Hf9Mo4S (No. 194) / r²SCAN / elastic tensor component C11 163 GPa / elastic tensor component C12 137 GPa / elastic tensor component C13 104 GPa / elastic tensor component C33 254 GPa / elastic tensor component C44 62.4 GPa
rubidium molybdenyl iodate (No. 33) / r²SCAN / elastic tensor component C44 21.9 GPa / elastic tensor component C55 16.0 GPa / elastic tensor component C66 10.8 GPa
BaSrGaGeN (P21/m) / r2SCAN+rVV10 / elastic tensor component C46 -0.6 GPa
ZrCu6Si2 (No. 123) / r²SCAN / elastic tensor component C11 214 GPa / elastic tensor component C12 103 GPa / elastic tensor component C13 147 GPa / elastic tensor component C33 192 GPa / elastic tensor component C44 90.3 GPa / elastic tensor component C66 71.1 GPa
Ni3Cu (No. 12) / r²SCAN / elastic tensor component C46 31.5 GPa
19H-silicon carbide / r²SCAN / elastic tensor component C11 525 GPa / elastic tensor component C12 109 GPa / elastic tensor component C13 51.3 GPa / elastic tensor component C33 575 GPa / elastic tensor component C44 173 GPa / elastic tensor component C14 8.7 GPa
scandium trialuminide (No. 194) / r²SCAN / elastic tensor component C11 136 GPa / elastic tensor component C12 48.8 GPa / elastic tensor component C13 71.4 GPa / elastic tensor component C33 150 GPa / elastic tensor component C44 81.4 GPa
magnesium selenide (No. 59) / r2SCAN+rVV10 / elastic tensor component C11 60.1 GPa / elastic tensor component C12 19.5 GPa / elastic tensor component C13 22.5 GPa / elastic tensor component C22 68.3 GPa / elastic tensor component C23 30.9 GPa / elastic tensor component C33 30.8 GPa
NbNi2Te2Se (No. 11) / r2SCAN+rVV10 / elastic tensor component C44 37.0 GPa / elastic tensor component C55 24.4 GPa / elastic tensor component C66 15.8 GPa / elastic tensor component C15 7.8 GPa / elastic tensor component C25 6.6 GPa / elastic tensor component C35 27.5 GPa
Al2SbSe4 (No. 126) / r2SCAN+rVV10 / elastic tensor component C11 53.6 GPa / elastic tensor component C12 2.3 GPa / elastic tensor component C13 12.3 GPa / elastic tensor component C33 95.0 GPa / elastic tensor component C44 21.5 GPa / elastic tensor component C66 15.1 GPa
WRuPt4 (No. 12) / r²SCAN / elastic tensor component C46 -35.4 GPa
LaBiO3 (No. 148) / r²SCAN / elastic tensor component C11 127 GPa / elastic tensor component C12 81.9 GPa / elastic tensor component C13 20.7 GPa / elastic tensor component C33 56.8 GPa / elastic tensor component C44 30.1 GPa / elastic tensor component C14 -10.4 GPa
KScP2S6 (No. 43) / r2SCAN+rVV10 (remark: elastically unstable) / elastic tensor component C11 13.5 GPa / elastic tensor component C12 11.8 GPa / elastic tensor component C13 17.2 GPa / elastic tensor component C22 22.6 GPa / elastic tensor component C23 14.4 GPa / elastic tensor component C33 58.8 GPa
Sr3CoRu2O9 (No. 164) / r2SCAN+U / elastic tensor component C11 268 GPa / elastic tensor component C12 107 GPa / elastic tensor component C13 105 GPa / elastic tensor component C33 269 GPa / elastic tensor component C44 77.3 GPa / elastic tensor component C14 2.4 GPa
LaPtGe (No. 109) / r²SCAN / elastic tensor component C11 151 GPa / elastic tensor component C12 71.0 GPa / elastic tensor component C13 90.1 GPa / elastic tensor component C33 183 GPa / elastic tensor component C44 27.9 GPa / elastic tensor component C66 33.1 GPa
Sc6Pt5Ge (No. 10) / r²SCAN / elastic tensor component C11 181 GPa / elastic tensor component C12 128 GPa / elastic tensor component C13 109 GPa / elastic tensor component C22 151 GPa / elastic tensor component C23 107 GPa / elastic tensor component C33 202 GPa
Zn3P2S8 (No. 118) / r²SCAN / elastic tensor component C11 61.3 GPa / elastic tensor component C12 20.4 GPa / elastic tensor component C13 36.4 GPa / elastic tensor component C33 61.3 GPa / elastic tensor component C44 35.3 GPa / elastic tensor component C66 23.5 GPa
Ti3V4Mo2 (No. 12) / r²SCAN / elastic tensor component C11 237 GPa / elastic tensor component C12 84.3 GPa / elastic tensor component C13 109 GPa / elastic tensor component C22 239 GPa / elastic tensor component C23 111 GPa / elastic tensor component C33 235 GPa
Cs2Mn(SeO4)2·6H2O Tutton's salt / r2SCAN+U / elastic tensor component C11 34.7 GPa / elastic tensor component C12 17.3 GPa / elastic tensor component C13 20.3 GPa / elastic tensor component C22 38.0 GPa / elastic tensor component C23 14.3 GPa / elastic tensor component C33 36.8 GPa
La4InGa2 (No. 166) / r²SCAN (remark: elastically unstable) / elastic tensor component C11 60.2 GPa / elastic tensor component C12 45.4 GPa / elastic tensor component C13 20.6 GPa / elastic tensor component C33 79.3 GPa / elastic tensor component C44 6.0 GPa / elastic tensor component C14 -9.0 GPa
Sr4Zr4O11 (P1) / r²SCAN / elastic tensor component C44 84.6 GPa / elastic tensor component C55 80.6 GPa / elastic tensor component C66 77.8 GPa / elastic tensor component C14 2.2 GPa / elastic tensor component C15 0.7 GPa / elastic tensor component C16 18.7 GPa
manganese phosphorus triselenide (No. 12) / r2SCAN+rVV10 / elastic tensor component C11 92.8 GPa / elastic tensor component C12 29.0 GPa / elastic tensor component C13 6.6 GPa / elastic tensor component C22 93.2 GPa / elastic tensor component C23 7.6 GPa / elastic tensor component C33 32.9 GPa
AgAu2Sn4 (No. 12) / r²SCAN / elastic tensor component C11 109 GPa / elastic tensor component C12 49.1 GPa / elastic tensor component C13 44.6 GPa / elastic tensor component C22 83.5 GPa / elastic tensor component C23 49.2 GPa / elastic tensor component C33 83.1 GPa
Fe3(O2)4(PO4)2 (No. 2) / r2SCAN+U+rVV10 / elastic tensor component C24 6.0 GPa / elastic tensor component C25 -1.2 GPa / elastic tensor component C26 22.6 GPa / elastic tensor component C34 5.5 GPa / elastic tensor component C35 2.1 GPa / elastic tensor component C36 1.8 GPa